DFT results

Crystal	System	Theory	Remark	Result
amorphous Si3N4 surface bearing 4.3 fluorine atoms and 4.3 NH groups per square nanometer	etch step (*N)3SiF + COF2(g) → (*N)2SiF2 + *N(COF) (COF2 breaking the Si-N back bond), at the Si that starts bonded to F at 1.58, N at 1.73, N at 1.77 and N at 1.80 Å, whose 1.77 Å bond breaks, 1.16 nm² cell	r2SCAN+rVV10	this method missed its lab check on barriers; its edge-sharing tetrahedra may be unusually reactive; one patch of a glass that a learned potential made; one site of one small amorphous model; the surface is metastable, as it has a lower form	forward barrier from the adsorbed state 1.13 eV; ΔETS vs. isolated reactants 0.52 eV; Ea (reverse) 1.93 eV; overall energy barrier (largest rise from any state to a later one) 1.13 eV
H-covered Si(001)-2×1, strained by −3.0% in its plane	reaction H* + H* → H2(g) (recombinative desorption; both atoms leave one Si atom) with both atoms from the first of two neighbouring top atoms that aren't dimerised (SiH-H and SiH-H), 2.22 nm² cell	ωB97M-V//r2SCAN+rVV10 with a CCSD(T) cluster correction	r2SCAN+rVV10 missed its lab check on barriers	activation energy 2.17 eV; Eb,rev referenced to the adsorbed products 0.42 eV; Ea,overall incl. desorption (largest energy increase from any state to a later one) 2.17 eV
bare platinum(111)	reaction BuSH → SBu* + H* (by S-H scission; BuSH = butanethiol), 1.07 nm² cell	RPBE//r2SCAN+rVV10	r2SCAN+rVV10 missed its lab check on barriers; its electronic state is in doubt	activation energy Ea referenced to the adsorbed state 0.27 eV; saddle-point energy relative to the isolated reactants -0.06 eV
amorphous InGaZnO4 surface with an OH density of 6.9 nm⁻²	reaction O-H* + Ti(NMe2)4 → O-Ti(NMe2)3* + HNMe2 (first ligand exchange), 1.16 nm² cell	HSE06-D3(BJ)//r2SCAN+rVV10	r2SCAN+rVV10 missed its lab check on barriers; a barrierless path may exist; one patch of a glass that a learned potential made; other bonds change too	activation energy relative to the initial point of the path 0.01 eV; energy of the transition state above the separated reactants -1.96 eV; Eb,rev referenced to the adsorbed products 0.72 eV; Ea,overall incl. desorption (largest energy increase from any state to a later one) 0.45 eV
bare molybdenum(110)	reaction C6H17N2Si* + H2O → SiMe2(NMe2)2 + OH* at a full inhibitor layer of bis(dimethylamino)dimethylsilane (bound by SiMe2(NMe2)2 → SiC6H17N2* + ½ H2; 2.0 per nm²), 1.54 nm² cell	optB88-vdW//r2SCAN+rVV10	r2SCAN+rVV10 missed its lab check on layers' densities and losses; includes a rearrangement of the surface	activation energy Ea referenced to the adsorbed state 0.55 eV
geminal-silanol-terminated α-quartz SiO2(0001) (9.7 OH nm⁻²)	etch step (*O)SiF3 + MeOH(g) → *OH + SiF3(OCH3)(g) (MeOH breaking the last Si-O back bond; once the site has reacted with 1 HF), 1.44 nm² cell	r2SCAN+rVV10	this method missed its lab check on barriers	forward barrier from the adsorbed state 1.23 eV; ΔETS vs. isolated reactants 0.54 eV; reverse activation barrier with respect to the adsorbed final state 0.63 eV; effective activation energy Ea,eff (largest rise from any state to any subsequent state, desorption included) 1.23 eV
hydroxylated α-Al2O3(0001), with 15.3 bridging OH per nm²	reaction O-SiMe2(NMe2)* + H2O → O-SiMe2(OH)* + HNMe2 (co-reactant's ligand exchange; following O-H* + SiMe2(NMe2)2 → O-SiMe2(NMe2)* + HNMe2; the grafted Si is bonded to one O of the surface), 1.37 nm² cell	ωB97M-V//r2SCAN+rVV10	r2SCAN+rVV10 missed its lab check on barriers	Ea (relative to the adsorbed state) 1.69 eV; energy of the transition state above the separated reactants 1.07 eV; Eb,rev referenced to the adsorbed products 1.93 eV
AlN(10-10) fully covered by NH2 on the top Al sites and H on the top N sites, one per site	reaction N-AlMe(OiPr)* + NH3 + NH3 → N-Al(NH2)(OiPr)* + CH4 + NH3 (co-reactant's ligand exchange; following N-H* + AlMe2(OiPr) → N-AlMe(OiPr)* + CH4; the grafted Al is bonded to one N and one NH2 of the surface), 0.93 nm² cell	ωB97M-V//r2SCAN+rVV10	r2SCAN+rVV10 missed its lab check on barriers; a higher saddle may lie on the way; the saddle covers only a later part of the step	Ea (relative to the adsorbed state) 2.64 eV; energy of the transition state above the separated reactants 1.77 eV; Eb,rev referenced to the adsorbed products 2.61 eV; Ea,overall incl. desorption (largest energy increase from any state to a later one) 2.64 eV
bare ruthenium(0001)	reaction Hf(NO3)4 → Hf(NO3)4* (between the inhibitors) at a full inhibitor layer of acetylacetone (enol) (bound by Hacac → C5H7O2* + ½ H2; 2.5 per nm²), 1.57 nm² cell	r2SCAN+rVV10	not checked against measurements; the adsorbed precursor is ionized, so this holds only at about one per cell; the inhibitors move aside, over an unknown barrier; the top may be a constrained point on the way into the layer	activation energy Ea referenced to the adsorbed state 0.66 eV
bare copper(111)	reaction imidazole → N2C3H3* + H* (by N-H scission), 0.88 nm² cell	RPBE//r2SCAN+rVV10	r2SCAN+rVV10 missed its lab check on barriers	activation energy Ea referenced to the adsorbed state 1.89 eV; saddle-point energy relative to the isolated reactants 1.82 eV
otherwise H-covered 4H-SiC(000-1) with bilayer steps	reaction NH3(g) → NH2* + H* (dissociative adsorption; NH2 goes to the Si atom and H to the C atom) at an atom of a step's edge and a top atom bonded to it (bare Si and bare C), 2.62 nm² cell	HSE06-D3(BJ)//r2SCAN+rVV10	r2SCAN+rVV10 missed its lab check on barriers	Ea (relative to the adsorbed state) 0.57 eV; energy of the transition state above the separated reactants -0.93 eV; energy barrier of the reverse step 2.42 eV
otherwise H-saturated Si(001)(2×1)	reaction SiH2Cl* → SiH* + HCl(g) (elimination from an adsorbed fragment; the group's Cl leaves with one of its own H atoms) at the two atoms of one dimer (Ge-SiH2Cl and Ge-H), 2.36 nm² cell	HSE06-D3(BJ)//r2SCAN+rVV10	not checked against measurements	activation energy relative to the initial point of the path 2.95 eV; Eb,rev referenced to the adsorbed products 0.44 eV; Ea,overall incl. desorption (largest energy increase from any state to a later one) 2.95 eV
Ge(100)-(2×1), with one SH and one H on each dimer, and every SH on the same side of the row	etch step (*Ge)2(*GeH)Ge(SH) + HF(g) + HF(g) → (*Ge)2(*GeH)GeF + HF(g) + H2S(g) (HF replacing SH, with a second HF as the proton's relay), at a site where one Ge atom starts bonded to S at 2.26, Ge at 2.45, Ge at 2.46, Ge at 2.50 Å, 1.28 nm² cell	ωB97M-V//r2SCAN+rVV10	r2SCAN+rVV10 missed its lab check on barriers	activation energy Ea, referenced to the adsorbed state 0.93 eV; ΔETS (relative to the separated reactants) 0.18 eV; reverse barrier height referenced to the adsorbed products 0.76 eV; Ea,overall (largest rise from any state to a later one, incl. desorption) 0.93 eV
clean InN (10-10)	reaction Mg (adatom) + In (top layer) → Mg (top layer) + In (adatom) (an adatom's exchange into the top layer), 1.61 nm² cell	RPBE//r2SCAN+rVV10	not checked against measurements	activation energy 0.76 eV; barrier for the back reaction out of an intermediate 1.80 eV
fluorinated silicate glass (SiOF) containing 7 at.% F (Si36F8O68 cell)	reaction Si-F + NH3 → Si-NH2 + HF of one molecule with one Si-F bond, at the bond with the lowest transition state found	r2SCAN on r2SCAN+rVV10 geometries	barely checked against measurements; the glass is a bond-switching model; probably about 0.2 eV too low, to judge by coupled cluster on molecules	reaction barrier measured from the molecule's most stable state beside the bond 0.69 eV
adsorbate-free Ir(111)	reaction H2O → OH* + H* (dissociative adsorption), 1.02 nm² cell	r2SCAN+rVV10	this method missed its lab check on barriers	Ea (relative to the adsorbed state) 0.91 eV; energy of the transition state above the separated reactants 0.26 eV; energy barrier of the reverse step 0.45 eV
hydroxylated monoclinic HfO2(001), with 7.6 bridging OH per nm²	reaction O-H* + TaCl5 → O-TaCl4* + HCl (first ligand exchange), 1.06 nm² cell	ωB97M-V//r2SCAN+rVV10	r2SCAN+rVV10 missed its lab check on barriers; a lower path may exist	Ea (relative to the adsorbed state) 0.85 eV; energy of the transition state above the separated reactants -1.72 eV; Ea,overall incl. desorption (largest energy increase from any state to a later one) 0.85 eV
GaP (001) (clean, 2x4 mixed-dimer reconstruction)	reaction AsH3(g) → AsH2* + H* (dissociative adsorption; AsH2 goes to the Ga atom and H to the P atom) at the two atoms of one dimer (bare Ga and bare P), 2.36 nm² cell	HSE06-D3(BJ)//r2SCAN+rVV10	r2SCAN+rVV10 missed its lab check on barriers	Ea (relative to the adsorbed state) 0.85 eV; energy of the transition state above the separated reactants 0.19 eV; energy barrier of the reverse step 1.44 eV
TiN (100), bare	reaction [C2H6N]* + Ru(C6H6)(chd) → [C2H6N]Ru(C6H6)* + chd (Ru(C6H6)(chd) = (benzene)(1,3-cyclohexadiene)ruthenium) at a full inhibitor layer of bis(dimethylamino)dimethylsilane (bound by SiMe2(NMe2)2 → SiC4H12N* + C2H6N*; 1.1 per nm²), 1.78 nm² cell	r2SCAN+rVV10	not checked against measurements; from a constrained structure, not a true saddle; its electronic state is in doubt; the true top may be higher	activation energy Ea referenced to the adsorbed state 2.70 eV
Cu2O(100) with 5.6 bridging OH per nm² (a model of copper's native oxide)	reaction OH* + EtOH → OEt* + H2O (EtOH = ethanol), 1.43 nm² cell	HSE06-D3(BJ)//r2SCAN+rVV10	r2SCAN+rVV10 missed its lab check on barriers; a lower path may exist	activation energy Ea referenced to the adsorbed state 0.91 eV; saddle-point energy relative to the isolated reactants 0.17 eV
otherwise clean InP(001) with the (2×4) mixed-dimer reconstruction	reaction Cl* + H* → HCl(g) (recombinative desorption) at the two atoms of one dimer (In-Cl and P-H), 2.77 nm² cell	HSE06-D3(BJ)//r2SCAN+rVV10	r2SCAN+rVV10 missed its lab check on barriers; no saddle was found	activation energy 1.60 eV
hydroxylated TiO2(001) (anatase), 4.7 terminal OH nm⁻²	etch step *Ti + *OH + HCl(g) + H2O(g) → *Ti-Cl + H2O(g) + H2O(g) (HCl turning OH into H2O, with H2O as the proton's relay), 1.28 nm² cell	HSE06-D3(BJ)//r2SCAN+rVV10	not checked against measurements; a barrierless path may exist; a higher saddle may lie on the way; the saddle covers only a later part of the step	forward activation energy, relative to the initial state (IS) 0.18 eV; ΔETS (relative to the separated reactants) -1.03 eV; Ea,overall (largest rise from any state to a later one, incl. desorption) 1.28 eV